Calculated properties

[r2SCAN meta-GGA] Cu₄NiGe₂S₇ (#5): volume scaling exponent of the magnetic moment = 0.37, bulk modulus under hydrostatic loading = 82.0 GPa